First-principles data

According to PET-OMat-S (machine-learned potential), trigonal copper indium scandium oxide Cu₂InScO₄ in P3̄m1 (+1.5% biaxial strain parallel to (112̄0)) has an energy relative to the unstrained cell of 5.179 meV/atom and a mean in-plane stress, positive in tension of 4.012 GPa.

At the PET-MAD-S 1.6+D3(BJ) (machine-learned potential) level, rhombohedral Cd₃Hg₂S₃Se₂ in R3m (-1.5% biaxial strain parallel to (0001)) shows an energy relative to the unstrained cell of 3.050 meV/atom and a mean in-plane stress, positive in tension of -1.244 GPa.

According to GFN1-xTB (tight binding), monoclinic ordered NiGe₀.₂₅Si₀.₇₅ in Pm (+0.75% [100]/[001] shear strain) (remark: doubtful: it relaxed to a cell whose proportions differ from the given one's by over 8%) has an energy relative to the unstrained cell of 0.102 meV/atom and a shear stress of 0.279 GPa.

At the PET-MAD-S 1.6 (machine-learned potential) level, trigonal ordered In₀.₅Ga₀.₅N in P3m1 (under uniaxial strain of +0.75% in the [11̄00] direction) shows an energy relative to the unstrained cell of 0.399 meV/atom and a uniaxial stress, positive in tension of 1.390 GPa.

According to LDA, trigonal Y₃C₂Br in P3̄m1 ((0001) plane strained biaxially by +1.5%, remaining dimensions unchanged) has an energy relative to the unstrained cell of 6.500 meV/atom and a mean in-plane stress, positive in tension of 3.699 GPa.

At the rigid-ion Morse (force field) level, monoclinic magnesium zinc oxide Mg₅ZnO₆ in C2/m (+4.5% [001]/[010] shear strain) shows an energy relative to the unstrained cell of 5.743 meV/atom and a shear stress of 4.356 GPa.

At the WC level, baddeleyite-type TiO2 in P21/c (+1% biaxial strain in the (100) plane) (remark: doubtful: it includes the strain energy of another functional's geometry) shows an energy relative to the unstrained cell of 2.004 meV/atom.

At the BLYP level, trigonal ordered Sc₀.₅Ga₀.₅N in P3m1 (-2% biaxial strain parallel to (112̄0)) shows an energy relative to the unstrained cell of 7.883 meV/atom and a mean in-plane stress, positive in tension of -4.545 GPa.

At the PBE level, monoclinic Ga₄AlAsPSb₃ in Cm (under uniaxial strain of -1.5% in the [001] direction) shows an energy relative to the unstrained cell of 1.998 meV/atom and a uniaxial stress, positive in tension of -1.582 GPa.

At the LDA level, rhombohedral Zn₅S₃SeTe in R3m (-1.2% biaxial strain parallel to (0001)) shows an energy relative to the unstrained cell of 2.849 meV/atom and a mean in-plane stress, positive in tension of -1.839 GPa.

According to optB88-vdW, 1T-HfSe₂ (-1.5% biaxial strain parallel to (0001)) has an energy relative to the unstrained cell of 5.095 meV/atom and a mean in-plane stress, positive in tension of -2.165 GPa.

At the PET-OMat-S (machine-learned potential) level, tetragonal intermetallic CoNi₃Al₄ in P4/mmm (-0.75% biaxial strain parallel to (001)) shows an energy relative to the unstrained cell of 0.571 meV/atom and a mean in-plane stress, positive in tension of -1.001 GPa.

According to SevenNet-l3i5 (machine-learned potential), monoclinic ordered Ge₀.₂₅Si₀.₇₅O₂ in C2/m (+0.75% biaxial strain parallel to (100)) has an energy relative to the unstrained cell of 1.509 meV/atom and a mean in-plane stress, positive in tension of 3.829 GPa.

At the AM05 level, a sheet of GeSe (+1.5% biaxial strain in its plane) shows an energy relative to the unstrained cell of 3.646 meV/atom and a mean in-plane stress, positive in tension of 0.823 N/m.

At the SevenNet-0 (machine-learned potential) level, orthorhombic magnesium zinc oxide MgZn₅O₆ in C222 (under uniaxial strain of +1.5% in the [001] direction) shows an energy relative to the unstrained cell of 0.448 meV/atom and a uniaxial stress, positive in tension of 0.796 GPa.

At the PBEsol level, trigonal scandium lutetium oxide ScLuO₃ in P3m1 (+3.6% biaxial strain parallel to (0001)) shows an energy relative to the unstrained cell of 25.70 meV/atom and a mean in-plane stress, positive in tension of 9.499 GPa.

According to ADP (force field), monoclinic intermetallic ZrNb₅ in P2/m (under uniaxial strain of +1.5% in the [010] direction) has an energy relative to the unstrained cell of 1.359 meV/atom and a uniaxial stress, positive in tension of 1.605 GPa.

According to LDA, SiGe in P3m1 (-1% uniaxial strain along [1-100]) has an energy relative to the unstrained cell of 1.131 meV/atom and a uniaxial stress, positive in tension of -1.643 GPa.

At the rigid-ion Morse (force field) level, t-ZrO₂ (under uniaxial strain of -2.4% in the [001] direction) (remark: doubtful: this method may have relaxed the cell to another structure than the given one) shows an energy relative to the unstrained cell of 13.05 meV/atom and a uniaxial stress, positive in tension of -15.98 GPa.

At the RPBE level, tetragonal barium strontium tantalum oxide BaSrTa₂O₆ in P4/mmm (under uniaxial strain of +1.6% in the [100] direction) (remark: doubtful: it includes the strain energy of another functional's geometry) shows an energy relative to the unstrained cell of -4.051 meV/atom.

According to LDA, trigonal calcium zirconium oxide CaZrO₃ in P3m1 (-1% biaxial strain parallel to (0001)) has an energy relative to the unstrained cell of 2.733 meV/atom and a mean in-plane stress, positive in tension of -3.456 GPa.

According to PET-MAD-S 1.6 (machine-learned potential), rhombohedral lithium osmium oxide LiOsO₃ in R3̄c (-1.5% biaxial strain parallel to (101̄0)) has an energy relative to the unstrained cell of 3.481 meV/atom and a mean in-plane stress, positive in tension of -3.861 GPa.

At the PET-OMAD-S (machine-learned potential) level, rhombohedral ordered Ga₀.₅Al₀.₅Sb in R3m (-1.2% biaxial strain parallel to (0001)) shows an energy relative to the unstrained cell of 2.857 meV/atom and a mean in-plane stress, positive in tension of -1.359 GPa.

According to MACE-MPA-0 (machine-learned potential), rhombohedral ruthenium cobalt silicide RuCo₃Si₄ in R3 (+2% biaxial strain parallel to (0001)) has an energy relative to the unstrained cell of 10.97 meV/atom and a mean in-plane stress, positive in tension of 7.432 GPa.

According to PET-OMat-S (machine-learned potential), orthorhombic ordered Mg₀.₅Zn₀.₅O in Pmn2₁ (uniaxial ε_[010] = +3%, ε⊥ = 0) has an energy relative to the unstrained cell of 4.889 meV/atom and a uniaxial stress, positive in tension of 4.077 GPa.

According to rigid-ion Morse (force field), tetragonal BaTiO₃ (under uniaxial strain of -1.5% in the [001] direction) (remark: doubtful) has an energy relative to the unstrained cell of 1.230 meV/atom and a uniaxial stress, positive in tension of -2.090 GPa.

At the rVV10 level, monoclinic ordered GeS₀.₂₅Se₀.₇₅ in Pm (under uniaxial strain of +3.6% in the [100] direction) shows an energy relative to the unstrained cell of 1.749 meV/atom and a uniaxial stress, positive in tension of 0.634 GPa.

According to PET-OMat-S+D3(BJ) (machine-learned potential), rhombohedral Mg₂HfGeO₆ in R3 (+0.75% biaxial strain parallel to (0001)) has an energy relative to the unstrained cell of 1.561 meV/atom and a mean in-plane stress, positive in tension of 3.072 GPa.

At the GFN1-xTB (tight binding) level, the indium arsenide InAs (-3% biaxial strain parallel to (001)) shows an energy relative to the unstrained cell of 7.205 meV/atom and a mean in-plane stress, positive in tension of -1.415 GPa.

According to r2SCAN, monoclinic Pb₂SnSeTe₂ in Cm ((100) plane strained biaxially by -2.25%, remaining dimensions unchanged) has an energy relative to the unstrained cell of 8.078 meV/atom and a mean in-plane stress, positive in tension of -1.835 GPa.

According to CHGNet 0.3.0 (machine-learned potential), tetragonal intermetallic Mn₂AuZn in P4/mmm (uniaxial ε_[001] = -2.25%, ε⊥ = 0) has an energy relative to the unstrained cell of 4.272 meV/atom and a uniaxial stress, positive in tension of -3.575 GPa.

At the EAM (force field) level, Co9PtNi2 in P4/mmm (+4.5% biaxial strain in the (001) plane, other dimensions held) shows an energy relative to the unstrained cell of 48.28 meV/atom and a mean in-plane stress, positive in tension of 13.66 GPa.